| formula | system | method | remark | mean static electronic polarizability [Å³] |
|---|---|---|---|---|
| gaseous PtCl2(PMe3) | name: dichloro(trimethylphosphine)platinum | ωB97M-V without VV10//ωB97X-D3(BJ) | not checked against measurements | 18.9 |
| gaseous SiMe3(hfac) | name: (hexafluoroacetylacetonato)trimethylsilane | ωB97M-V without VV10//ωB97X-D3(BJ) | not checked against measurements | 20.0 |
| gaseous Sc(OAc)3 | name: tris(acetato)scandium | ωB97M-V without VV10//ωB97X-D3(BJ) | not checked against measurements | 17.2 |
| gaseous PdCl2(cod) | name: dichloro(1,5-cyclooctadiene)palladium | ωB97M-V without VV10//ωB97X-D3(BJ) | not checked against measurements | 23.1 |